## amorphous indium-zinc oxide (5:1 In:Zn), In atom (bonded to 5 O; 3.96 Å from the defect) at interstitial H (charge -1; as H on metal; nearest metals In at 1.7 Å, In at 2.5 Å, In at 3.1 Å, In at 3.3 Å and In at 3.4 Å)
HSE06 on r2SCAN geometries results
remark: such values missed their lab check, which had only other elements; a learned potential made the glass; usually not the lowest form at this charge; includes a lasting rearrangement of the glass
QCC C_Q for In-115: 282 MHz

## amorphous indium-gallium oxide (2:1 In:Ga), In atom (neighbours O at 2.09, 2.09, 2.28, 2.31 and 2.40 Å; H at 1.89 Å; nearest metal Ga at 2.99 Å; 1.89 Å from the defect) at interstitial H (charge -1; as H on metal; nearest metals In at 1.9 Å, In at 2.0 Å, In at 2.3 Å, Ga at 3.2 Å and In at 3.3 Å)
LAK on r2SCAN geometries results
remark: such values missed their lab check, which had only other elements; a learned potential made the glass; usually not the lowest form at this charge
QCC C_Q for In-115: 192 MHz
EFG asymmetry parameter η: 0.12

## amorphous In-Zn oxide (In:Zn = 2:1), In atom (bonded to 5 O; 3.85 Å from the defect) at interstitial H (charge +1; as a hydroxyl; nearest metals In at 2.6 Å, In at 2.6 Å, In at 2.6 Å, In at 2.7 Å and Zn at 2.8 Å)
LAK on r2SCAN geometries results
remark: such values missed their lab check, which had only other elements; a learned potential made the glass; includes a lasting rearrangement of the glass
QCC C_Q for In-115: 187 MHz